Calculated properties

| formula | case | theory | remark | result |
|---|---|---|---|---|
| Cl + La system (two neutral atoms in free space) | lowest electronic state found, relative to the separated-atom limit | scalar-relativistic CCSD(T) | not checked against measurements | potential energy of interaction with the atoms 0.9 Å apart 250.9 eV; potential energy of interaction with the atoms 1 Å apart 171.9 eV; potential energy of interaction with the atoms 1.1 Å apart 117.8 eV; potential energy of interaction with the atoms 1.2 Å apart 79.28 eV; potential energy of interaction with the atoms 1.3 Å apart 52.72 eV; potential energy of interaction with the atoms 1.4 Å apart 34.96 eV |
| N + Ta system (two neutral atoms in free space) | lowest electronic state found, relative to the separated-atom limit | scalar-relativistic CCSD(T) | not checked against measurements; less sure, as one determinant describes the pair poorly | potential energy of interaction with the atoms 0.7 Å apart 234.8 eV |
| an isolated pair of neutral Mo and Rh atoms | lowest electronic state found, relative to the separate atoms | scalar-relativistic r²SCAN | not checked against measurements | potential energy of interaction with the atoms 1.3 Å apart 38.49 eV; potential energy of interaction with the atoms 1.4 Å apart 21.57 eV; potential energy of interaction with the atoms 1.5 Å apart 11.28 eV; potential energy of interaction with the atoms 1.6 Å apart 5.143 eV; potential energy of interaction with the atoms 1.8 Å apart -0.407 eV; potential energy of interaction with the atoms 2 Å apart -2.005 eV |
| Be + V system (two neutral atoms in free space) | lowest electronic state found, relative to the separated-atom limit | scalar-relativistic r²SCAN | not checked against measurements | potential energy of interaction with the atoms 0.3 Å apart 887.1 eV; potential energy of interaction with the atoms 0.35 Å apart 608.2 eV; potential energy of interaction with the atoms 0.4 Å apart 433.1 eV; potential energy of interaction with the atoms 0.45 Å apart 319.1 eV; potential energy of interaction with the atoms 0.5 Å apart 241.6 eV |
| F + I system (two neutral atoms in free space) | lowest electronic state found, relative to the separated-atom limit | scalar-relativistic LDA | not checked against measurements | potential energy of interaction with the atoms 0.5 Å apart 927.8 eV; potential energy of interaction with the atoms 0.6 Å apart 526.6 eV; potential energy of interaction with the atoms 0.7 Å apart 319.2 eV; potential energy of interaction with the atoms 0.8 Å apart 199.1 eV; potential energy of interaction with the atoms 0.9 Å apart 122.0 eV; potential energy of interaction with the atoms 1 Å apart 72.19 eV |
| Ti + Au system (two neutral atoms in free space) | lowest electronic state found, relative to the separated-atom limit | scalar-relativistic r²SCAN | not checked against measurements | potential energy of interaction with the atoms 0.7 Å apart 718.0 eV; potential energy of interaction with the atoms 0.8 Å apart 417.5 eV; potential energy of interaction with the atoms 0.9 Å apart 251.2 eV |
| Mn + Ge system (two neutral atoms in free space) | lowest electronic state found, relative to the separated-atom limit | scalar-relativistic PBE0 | not checked against measurements | potential energy of interaction with the atoms 2 Å apart -0.870 eV; potential energy of interaction with the atoms 2.2 Å apart -1.644 eV |
| Zn + Pb system (two neutral atoms in free space) | lowest electronic state found, relative to the separated-atom limit | scalar-relativistic Hartree-Fock | not checked against measurements; lacks spin-orbit coupling, which matters here | potential energy of interaction with the atoms 1.8 Å apart 7.094 eV; potential energy of interaction with the atoms 2 Å apart 3.073 eV; potential energy of interaction with the atoms 2.2 Å apart 1.197 eV; potential energy of interaction with the atoms 2.4 Å apart 0.340 eV |
| As + Bi system (two neutral atoms in free space) | lowest electronic state found, relative to the separated-atom limit | scalar-relativistic Hartree-Fock | not checked against measurements; lacks spin-orbit coupling, which matters here | potential energy of interaction with the atoms 1.8 Å apart 7.540 eV; potential energy of interaction with the atoms 2 Å apart 2.474 eV; potential energy of interaction with the atoms 2.2 Å apart 0.427 eV |
| Hf + Au system (two neutral atoms in free space) | lowest electronic state found, relative to the separated-atom limit | scalar-relativistic ωB97M-V | not checked against measurements; lacks spin-orbit coupling, which matters here | potential energy of interaction with the atoms 1.8 Å apart 5.932 eV; potential energy of interaction with the atoms 2 Å apart 0.635 eV; potential energy of interaction with the atoms 2.2 Å apart -1.604 eV |
| K + As system (two neutral atoms in free space) | lowest electronic state found, relative to the separated-atom limit | scalar-relativistic CCSD(T) | not checked against measurements | potential energy of interaction with the atoms 1.5 Å apart 15.37 eV; potential energy of interaction with the atoms 1.6 Å apart 10.65 eV; potential energy of interaction with the atoms 1.8 Å apart 5.312 eV; potential energy of interaction with the atoms 2 Å apart 2.728 eV; potential energy of interaction with the atoms 2.2 Å apart 1.262 eV; potential energy of interaction with the atoms 2.4 Å apart 0.111 eV |
| Mg + Kr system (two neutral atoms in free space) | lowest electronic state found, relative to the separated-atom limit | scalar-relativistic ωB97M-V | not checked against measurements | potential energy of interaction with the atoms 1.8 Å apart 5.912 eV; potential energy of interaction with the atoms 2 Å apart 3.249 eV; potential energy of interaction with the atoms 2.2 Å apart 1.895 eV; potential energy of interaction with the atoms 2.4 Å apart 1.153 eV; potential energy of interaction with the atoms 2.6 Å apart 0.713 eV; potential energy of interaction with the atoms 2.8 Å apart 0.435 eV |
| Mn + Co system (two neutral atoms in free space) | lowest electronic state found, relative to the separated-atom limit | scalar-relativistic r²SCAN | not checked against measurements | potential energy of interaction with the atoms 0.25 Å apart 7364.0 eV; potential energy of interaction with the atoms 0.3 Å apart 4734.6 eV; potential energy of interaction with the atoms 0.35 Å apart 3214.8 eV; potential energy of interaction with the atoms 0.4 Å apart 2281.0 eV; potential energy of interaction with the atoms 0.45 Å apart 1598.6 eV; potential energy of interaction with the atoms 0.5 Å apart 1111.2 eV |
| F + Ir system (two neutral atoms in free space) | lowest electronic state found, relative to the separated-atom limit | scalar-relativistic MP2 | not checked against measurements | potential energy of interaction with the atoms 0.6 Å apart 548.3 eV; potential energy of interaction with the atoms 0.7 Å apart 303.5 eV |
| Mg + Lu system (two neutral atoms in free space) | lowest electronic state found, relative to the separated-atom limit | scalar-relativistic CCSD(T) | not checked against measurements | potential energy of interaction with the atoms 0.6 Å apart 670.9 eV; potential energy of interaction with the atoms 0.7 Å apart 387.7 eV; potential energy of interaction with the atoms 0.8 Å apart 239.2 eV; potential energy of interaction with the atoms 0.9 Å apart 156.4 eV; potential energy of interaction with the atoms 1 Å apart 105.4 eV; potential energy of interaction with the atoms 1.1 Å apart 71.92 eV |
| an isolated pair of neutral Ag and Tl atoms | lowest electronic state found, relative to the separate atoms | scalar-relativistic LDA | not checked against measurements; lacks spin-orbit coupling, which matters here | potential energy of interaction with the atoms 2 Å apart 1.310 eV; potential energy of interaction with the atoms 2.2 Å apart -1.295 eV; potential energy of interaction with the atoms 2.4 Å apart -2.278 eV |
| Rh + Cd system (two neutral atoms in free space) | lowest electronic state found, relative to the separated-atom limit | scalar-relativistic PBE0 | not checked against measurements | potential energy of interaction with the atoms 2.4 Å apart -0.607 eV |
| He + Sn system (two neutral atoms in free space) | lowest electronic state found, relative to the separated-atom limit | scalar-relativistic ωB97M-V | not checked against measurements | potential energy of interaction with the atoms 2.4 Å apart 0.075 eV; potential energy of interaction with the atoms 2.6 Å apart 0.022 eV |
| an isolated pair of neutral B and La atoms | lowest electronic state found, relative to the separate atoms | scalar-relativistic PBE0 | not checked against measurements | potential energy of interaction with the atoms 1 Å apart 54.48 eV; potential energy of interaction with the atoms 1.1 Å apart 33.73 eV; potential energy of interaction with the atoms 1.2 Å apart 20.28 eV; potential energy of interaction with the atoms 1.3 Å apart 11.80 eV; potential energy of interaction with the atoms 1.4 Å apart 6.500 eV; potential energy of interaction with the atoms 1.5 Å apart 3.063 eV |
| K + Nb system (two neutral atoms in free space) | lowest electronic state found, relative to the separated-atom limit | scalar-relativistic LDA | not checked against measurements | potential energy of interaction with the atoms 1.2 Å apart 54.32 eV; potential energy of interaction with the atoms 1.3 Å apart 36.01 eV; potential energy of interaction with the atoms 1.4 Å apart 23.81 eV; potential energy of interaction with the atoms 1.5 Å apart 15.54 eV; potential energy of interaction with the atoms 1.6 Å apart 9.954 eV; potential energy of interaction with the atoms 1.8 Å apart 3.766 eV |
| an isolated pair of neutral Se and Pd atoms | lowest electronic state found, relative to the separate atoms | scalar-relativistic PBE0 | not checked against measurements | potential energy of interaction with the atoms 0.3 Å apart 9597.1 eV; potential energy of interaction with the atoms 0.4 Å apart 4525.2 eV; potential energy of interaction with the atoms 0.45 Å apart 3235.3 eV; potential energy of interaction with the atoms 0.5 Å apart 2299.0 eV; potential energy of interaction with the atoms 0.6 Å apart 1246.6 eV; potential energy of interaction with the atoms 0.7 Å apart 735.6 eV |
| Be + Mg system (two neutral atoms in free space) | lowest electronic state found, relative to the separated-atom limit | scalar-relativistic MP2 | not checked against measurements; less sure, as one determinant describes the pair poorly | potential energy of interaction with the atoms 1.4 Å apart 7.997 eV; potential energy of interaction with the atoms 2.4 Å apart 0.606 eV; potential energy of interaction with the atoms 2.6 Å apart 0.431 eV |
| an isolated pair of neutral Ne and Cs atoms | lowest electronic state found, relative to the separate atoms | scalar-relativistic ωB97M-V | not checked against measurements | potential energy of interaction with the atoms 1.2 Å apart 42.50 eV; potential energy of interaction with the atoms 1.3 Å apart 29.81 eV; potential energy of interaction with the atoms 1.4 Å apart 21.35 eV; potential energy of interaction with the atoms 1.5 Å apart 15.43 eV; potential energy of interaction with the atoms 1.6 Å apart 11.14 eV; potential energy of interaction with the atoms 1.8 Å apart 5.692 eV |
| Mn + Ta system (two neutral atoms in free space) | lowest electronic state found, relative to the separated-atom limit | scalar-relativistic PBE0 | not checked against measurements; lacks spin-orbit coupling, which matters here | potential energy of interaction with the atoms 1.6 Å apart 2.040 eV; potential energy of interaction with the atoms 1.8 Å apart -0.368 eV; potential energy of interaction with the atoms 2 Å apart -1.047 eV |
| Se + Zr system (two neutral atoms in free space) | lowest electronic state found, relative to the separated-atom limit | scalar-relativistic MP2 | not checked against measurements; less sure, as one determinant describes the pair poorly | potential energy of interaction with the atoms 1.2 Å apart 73.02 eV |
| Ti + Ta system (two neutral atoms in free space) | lowest electronic state found, relative to the separated-atom limit | scalar-relativistic r²SCAN | not checked against measurements; r2SCAN's free Ti atom has a configuration that isn't the lowest in CCSD(T); lacks spin-orbit coupling, which matters here | potential energy of interaction with the atoms 1 Å apart 126.9 eV; potential energy of interaction with the atoms 1.1 Å apart 76.88 eV; potential energy of interaction with the atoms 1.2 Å apart 45.83 eV; potential energy of interaction with the atoms 1.3 Å apart 26.36 eV; potential energy of interaction with the atoms 1.4 Å apart 14.26 eV; potential energy of interaction with the atoms 1.5 Å apart 6.873 eV |
| Mg + Cd system (two neutral atoms in free space) | lowest electronic state found, relative to the separated-atom limit | scalar-relativistic MP2 | not checked against measurements | potential energy of interaction with the atoms 1.1 Å apart 66.46 eV; potential energy of interaction with the atoms 1.2 Å apart 43.58 eV; potential energy of interaction with the atoms 1.3 Å apart 29.38 eV; potential energy of interaction with the atoms 1.4 Å apart 20.37 eV; potential energy of interaction with the atoms 1.5 Å apart 14.50 eV; potential energy of interaction with the atoms 1.6 Å apart 10.44 eV |
| Ne + Bi system (two neutral atoms in free space) | lowest electronic state found, relative to the separated-atom limit | scalar-relativistic LDA | not checked against measurements; lacks spin-orbit coupling, which matters here | potential energy of interaction with the atoms 0.9 Å apart 170.1 eV; potential energy of interaction with the atoms 1 Å apart 108.9 eV; potential energy of interaction with the atoms 1.1 Å apart 69.22 eV; potential energy of interaction with the atoms 1.2 Å apart 44.20 eV; potential energy of interaction with the atoms 1.3 Å apart 28.47 eV; potential energy of interaction with the atoms 1.4 Å apart 18.54 eV |
| Ni + Lu system (two neutral atoms in free space) | lowest electronic state found, relative to the separated-atom limit | scalar-relativistic PBE0 | not checked against measurements | potential energy of interaction with the atoms 0.3 Å apart 10816.7 eV; potential energy of interaction with the atoms 0.35 Å apart 7140.8 eV; potential energy of interaction with the atoms 0.4 Å apart 4800.0 eV; potential energy of interaction with the atoms 0.45 Å apart 3325.3 eV; potential energy of interaction with the atoms 0.5 Å apart 2370.5 eV; potential energy of interaction with the atoms 0.6 Å apart 1267.4 eV |
| Zn + Tc system (two neutral atoms in free space) | lowest electronic state found, relative to the separated-atom limit | scalar-relativistic r²SCAN | not checked against measurements; r2SCAN's free Tc atom has a configuration that isn't the lowest in CCSD(T) | potential energy of interaction with the atoms 1.6 Å apart 9.296 eV; potential energy of interaction with the atoms 1.8 Å apart 3.383 eV; potential energy of interaction with the atoms 2 Å apart 1.007 eV; potential energy of interaction with the atoms 2.2 Å apart -0.155 eV; potential energy of interaction with the atoms 2.4 Å apart -0.586 eV |
| an isolated pair of neutral He and V atoms | lowest electronic state found, relative to the separate atoms | scalar-relativistic Hartree-Fock | not checked against measurements | potential energy of interaction with the atoms 2 Å apart 0.734 eV; potential energy of interaction with the atoms 2.2 Å apart 0.575 eV; potential energy of interaction with the atoms 2.4 Å apart 0.425 eV |
| Sr + Tc system (two neutral atoms in free space) | lowest electronic state found, relative to the separated-atom limit | scalar-relativistic LDA | not checked against measurements | potential energy of interaction with the atoms 0.3 Å apart 9936.5 eV; potential energy of interaction with the atoms 0.35 Å apart 6684.1 eV; potential energy of interaction with the atoms 0.4 Å apart 4743.2 eV; potential energy of interaction with the atoms 0.45 Å apart 3368.1 eV; potential energy of interaction with the atoms 0.5 Å apart 2404.3 eV; potential energy of interaction with the atoms 0.6 Å apart 1328.3 eV |